First-principles data

We ran ωB97M-V/SMD//B3LYP-D4 on the aqueous cleavage of the Si-C bond of Si(OH)2-CH2 in the ring Si(OH)2CH2(SiH2CH2) (a cluster model of SiC or SiCO) by F⁻ (associative pathway, 3 additional explicit waters, etchant concentration 1 mol/L) (remark: this method missed its lab check; the change with temperature is unreliable) and found that its Gibbs energy barrier at 80 °C (largest rise from the reactants or any minimum reached first) is 79.8 kJ/mol and its log10 of the Eyring rate per bond in s⁻¹ (80 °C, 1 mol/L of etchant) is 1.1. When aqueous-phase oxidation of the Si-Si bond of SiF3-SiF3 (Si cluster model) by H2O2 (explicit solvation by 3 extra waters, 1 molar etchant, oxidation in more than one elementary step) is calculated with ωB97M-V/SMD//B3LYP-D4 (remark: this method missed its lab check; the change with temperature is unreliable), the Gibbs energy barrier at 80 °C (largest rise from the reactants or any minimum reached first) is 28.0 kJ/mol and the log10 of the Eyring rate per bond in s⁻¹ (80 °C, 1 mol/L of etchant) is 8.7. We ran ωB97M-V/SMD//B3LYP-D4 on the aqueous WO2(OH)-OWO2OH + HCl reaction (W–O cleavage, WO3 cluster model) (3 extra explicit H2O, [preassociated etchant] = 1 M, via initial coordination of the entering group to the metal) (remark: this method missed its lab check; the change with temperature is unreliable; the metal has fewer neighbors than in many solids, so may react far more easily than its film; the metal may hold too few waters; ωB97M-V's barriers on metals are below measured ones; forms with a further bridge, which can be much lower, were left out) and found that its Gibbs energy barrier at 80 °C (largest rise from the reactants or any minimum reached first) is 47.8 kJ/mol and its log10 of the Eyring rate per bond in s⁻¹ (80 °C, 1 mol/L of preassociated etchant) is 5.8. When the Si(OH)3-NHSiH3 + H3PO4 reaction in water (Si–N bond breaking, silicon nitride cluster model) (associative pathway, 4 additional explicit waters, etchant concentration 1 mol/L) is calculated with ωB97M-V/SMD//B3LYP-D4 (remark: this method missed its lab check; the change with temperature is unreliable; ωB97M-V's Si-N barriers are far below those from measured etch rates), the Gibbs energy barrier at 80 °C (largest rise from the reactants or any minimum reached first) is 49.8 kJ/mol, the log10 of the Eyring rate per bond in s⁻¹ (80 °C, 1 mol/L of etchant) is 5.5, the Gibbs energy barrier at 160 °C (largest rise from the reactants or any minimum reached first) is 66.3 kJ/mol and the log10 of the Eyring rate per bond in s⁻¹ (160 °C, 1 mol/L of etchant) is 5.0. When aqueous Si-N bond cleavage of Si(NH2)2-NH in the Si(NH2)2NH(SiH2NH)3 ring (silicon nitride cluster model) by water (associative route in pure H₂O, 3 explicit waters in addition to the reactants) is calculated with ωB97M-V/SMD//B3LYP-D4 (remark: this method missed its lab check; the change with temperature is unreliable; ωB97M-V's Si-N barriers are far below those from measured etch rates), the Gibbs energy barrier at 80 °C (largest rise from the reactants or any minimum reached first) is 95.1 kJ/mol, the log10 of the Eyring rate per bond in s⁻¹ (80 °C, in pure water) is -1.2, the Gibbs energy barrier at 160 °C (largest rise from the reactants or any minimum reached first) is 110.0 kJ/mol and the log10 of the Eyring rate per bond in s⁻¹ (160 °C, in pure water) is -0.3. We ran ωB97M-V/SMD//B3LYP-D4 on Si–O bond cleavage in Si(OSiH3)3-OSiH3 (SiO2 cluster model) by two HF molecules in aqueous solution (with 3 extra water molecules treated explicitly, 1 mol L⁻¹ preassembled etchant, via an associative pathway) (remark: this method missed its lab check; the change with temperature is unreliable) and found that its Gibbs energy barrier at 80 °C (largest rise from the reactants or any minimum reached first) is 78.9 kJ/mol and its log10 of the Eyring rate per bond in s⁻¹ (80 °C, 1 mol/L of preassociated etchant) is 1.2. We ran ωB97M-V/SMD//B3LYP-D4 on the aqueous cleavage of the Si-O bond of Si(OH)3-OB(OH)3⁻ (a cluster model of borosilicate glass) by HF with HCl (3 further explicit waters, etchant at 1 mol/L, its parts already together, associative path) (remark: this method missed its lab check; the change with temperature is unreliable) and found that its Gibbs energy barrier at 80 °C (largest rise from the reactants or any minimum reached first) is 41.2 kJ/mol and its log10 of the Eyring rate per bond in s⁻¹ (80 °C, 1 mol/L of preassociated etchant) is 6.8. When the aqueous cleavage of the Sn-O bond of Sn(OH)3-OSn(OH)3 (a cluster model of SnO2) by water (3 further explicit waters, in pure water, hydrolysis) is calculated with ωB97M-V/SMD//B3LYP-D4 (remark: this method missed its lab check; the change with temperature is unreliable; the metal has fewer neighbors than in many solids, so may react far more easily than its film; the metal may hold too few waters; ωB97M-V's barriers on metals are below measured ones; forms with a further bridge, which can be much lower, were left out), the Gibbs energy barrier at 80 °C (largest rise from the reactants or any minimum reached first) is 48.3 kJ/mol, the log10 of the Eyring rate per bond in s⁻¹ (80 °C, in pure water) is 5.7, the Gibbs energy barrier at 160 °C (largest rise from the reactants or any minimum reached first) is 50.0 kJ/mol and the log10 of the Eyring rate per bond in s⁻¹ (160 °C, in pure water) is 6.9. When neutral aqueous hydrolysis of Si(OH)2F–OSi(OH)3 (a cluster mimicking SiO2) at the Si–O bond (associative route in pure H₂O, 4 explicit waters in addition to the reactants) is calculated with ωB97M-V/SMD//B3LYP-D4 (remark: this method missed its lab check; the change with temperature is unreliable), the Gibbs energy barrier at 80 °C (largest rise from the reactants or any minimum reached first) is 63.6 kJ/mol, the log10 of the Eyring rate per bond in s⁻¹ (80 °C, in pure water) is 3.5, the Gibbs energy barrier at 160 °C (largest rise from the reactants or any minimum reached first) is 83.1 kJ/mol and the log10 of the Eyring rate per bond in s⁻¹ (160 °C, in pure water) is 2.9. We ran ωB97M-V/SMD//B3LYP-D4 on the aqueous GeH2(SiH3)-SiH3 + HF + H3O⁺ reaction (Ge–Si cleavage, SiGe cluster model) (dissociative (D) path, 3 added explicit waters, 1 M preassembled etchant) (remark: this method missed its lab check; the change with temperature is unreliable; ωB97M-V's barriers for Ge and SiGe are far above those from measured etch rates) and found that its Gibbs energy barrier at 80 °C (largest rise from the reactants or any minimum reached first) is 195.8 kJ/mol and its log10 of the Eyring rate per bond in s⁻¹ (80 °C, 1 mol/L of preassociated etchant) is -16.1. We ran ωB97M-V/SMD//B3LYP-D4 on the SiF3-N(SiH3)2 + H2O reaction in aqueous solution (Si–N cleavage, silicon nitride cluster model) (associative route in pure H₂O, 2 explicit waters in addition to the reactants) (remark: this method missed its lab check; the change with temperature is unreliable; ωB97M-V's Si-N barriers are far below those from measured etch rates) and found that its Gibbs energy barrier at 80 °C (largest rise from the reactants or any minimum reached first) is 51.1 kJ/mol, its log10 of the Eyring rate per bond in s⁻¹ (80 °C, in pure water) is 5.3, its Gibbs energy barrier at 160 °C (largest rise from the reactants or any minimum reached first) is 66.4 kJ/mol and its log10 of the Eyring rate per bond in s⁻¹ (160 °C, in pure water) is 5.0. We ran ωB97M-V/SMD//B3LYP-D4 on the aqueous cleavage of the Si-N bond of Si(NH2)2(OH)-NHSiH3 (a cluster model of silicon nitride) by HF (6 further explicit waters, etchant at 1 mol/L, associative path) (remark: this method missed its lab check; the change with temperature is unreliable; probably overstates the barrier, as another protonated group would leave first; ωB97M-V's Si-N barriers are far below those from measured etch rates) and found that its Gibbs energy barrier at 80 °C (largest rise from the reactants or any minimum reached first) is 35.4 kJ/mol and its log10 of the Eyring rate per bond in s⁻¹ (80 °C, 1 mol/L of etchant) is 7.6. When the aqueous cleavage of the Ge-Si bond of Ge(SiH3)(OH)F-SiH3 (a cluster model of SiGe) by OH⁻ (3 further explicit waters, etchant at 1 mol/L, associative path) is calculated with ωB97M-V/SMD//B3LYP-D4 (remark: this method missed its lab check; the change with temperature is unreliable; ωB97M-V's barriers for Ge and SiGe are far above those from measured etch rates), the Gibbs energy barrier at 80 °C (largest rise from the reactants or any minimum reached first) is 88.5 kJ/mol and the log10 of the Eyring rate per bond in s⁻¹ (80 °C, 1 mol/L of etchant) is -0.2. When the aqueous cleavage of the Si-O bond of Si(CH3)2-O in the ring Si(CH3)2O(SiH2O)3 (a cluster model of a low-k organosilicate) by water (3 further explicit waters, in pure water, direct path with no adduct) is calculated with ωB97M-V/SMD//B3LYP-D4 (remark: this method missed its lab check; the change with temperature is unreliable), the Gibbs energy barrier at 80 °C (largest rise from the reactants or any minimum reached first) is 141.7 kJ/mol, the log10 of the Eyring rate per bond in s⁻¹ (80 °C, in pure water) is -8.1, the Gibbs energy barrier at 160 °C (largest rise from the reactants or any minimum reached first) is 157.7 kJ/mol and the log10 of the Eyring rate per bond in s⁻¹ (160 °C, in pure water) is -6.1. When the rupture of the Zr–N bond of ZrF3-NH2 (a molecular model of the oxidised surface of zirconium nitride) by the OH⁻ anion in water (extra explicit H2O: 3, etchant: 1 mol/L, reaction type: hydrolysis) is calculated with ωB97M-V/SMD//B3LYP-D4 (remark: this method missed its lab check; the change with temperature is unreliable; the metal has fewer neighbors than in many solids, so may react far more easily than its film; the metal may hold too few waters; ωB97M-V's barriers on metals are below measured ones), the Gibbs energy barrier at 80 °C (largest rise from the reactants or any minimum reached first) is 48.6 kJ/mol and the log10 of the Eyring rate per bond in s⁻¹ (80 °C, 1 mol/L of etchant) is 5.7. We ran ωB97M-V/SMD//B3LYP-D4 on the aqueous cleavage of the Si-O bond of SiH(CH3)2-OSiH3 (a cluster model of a silylated oxide or low-k film) by F⁻ (associative pathway, 3 additional explicit waters, etchant concentration 1 mol/L) (remark: this method missed its lab check; the change with temperature is unreliable) and found that its Gibbs energy barrier at 80 °C (largest rise from the reactants or any minimum reached first) is 81.2 kJ/mol and its log10 of the Eyring rate per bond in s⁻¹ (80 °C, 1 mol/L of etchant) is 0.9. When Si–O bond cleavage in SiF3-OGa(OH)2(H2O) (gallium silicate cluster model) by HF2⁻ in aqueous solution (associative pathway, 3 additional explicit waters, etchant concentration 1 mol/L) is calculated with ωB97M-V/SMD//B3LYP-D4 (remark: this method missed its lab check; the change with temperature is unreliable; the metal has fewer neighbors than in many solids, so may react far more easily than its film; the metal may hold too few waters; forms with a further bridge, which can be much lower, were left out), the Gibbs energy barrier at 80 °C (largest rise from the reactants or any minimum reached first) is 48.5 kJ/mol and the log10 of the Eyring rate per bond in s⁻¹ (80 °C, 1 mol/L of etchant) is 5.7. We ran ωB97M-V/SMD//B3LYP-D4 on the aqueous cleavage of the Si-Cl bond of Si(SiH3)3-Cl (a cluster model of silicon after a halogen's etch) by HF2⁻ (3 further explicit waters, etchant at 1 mol/L, associative path) (remark: this method missed its lab check; the change with temperature is unreliable) and found that its Gibbs energy barrier at 80 °C (largest rise from the reactants or any minimum reached first) is 27.5 kJ/mol and its log10 of the Eyring rate per bond in s⁻¹ (80 °C, 1 mol/L of etchant) is 8.8. We ran ωB97M-V/SMD//B3LYP-D4 on Zn-O bond cleavage in Zn(OH)(H2O)2-OZn(OH)(H2O)2 (a cluster model for In, Ga, Zn or Sn oxides such as IGZO or ITO) by aqueous H3PO4 (1 M etchant, 3 more waters treated explicitly, bond from the metal to the incoming group forms first) (remark: this method missed its lab check; the change with temperature is unreliable; the metal has fewer neighbors than in many solids, so may react far more easily than its film; the metal may hold too few waters; ωB97M-V's barriers on metals are below measured ones; forms with a further bridge, which can be much lower, were left out) and found that its Gibbs energy barrier at 80 °C (largest rise from the reactants or any minimum reached first) is 28.9 kJ/mol, its log10 of the Eyring rate per bond in s⁻¹ (80 °C, 1 mol/L of etchant) is 8.6, its Gibbs energy barrier at 160 °C (largest rise from the reactants or any minimum reached first) is 28.9 kJ/mol and its log10 of the Eyring rate per bond in s⁻¹ (160 °C, 1 mol/L of etchant) is 9.5. When cleavage of the Si(OH)F-Si back bond (the Si-Si bond) by aqueous F⁻ and NH4⁺ on an edge of a ten-atom Si cluster capped with H, representing a Si(100) face (with 3 extra water molecules treated explicitly, 1 mol L⁻¹ preassembled etchant, via an associative pathway) is calculated with ωB97M-V/SMD//B3LYP-D4 (remark: this method missed its lab check; the change with temperature is unreliable), the Gibbs energy barrier at 80 °C (largest rise from the reactants or any minimum reached first) is 32.2 kJ/mol and the log10 of the Eyring rate per bond in s⁻¹ (80 °C, 1 mol/L of preassociated etchant) is 8.1.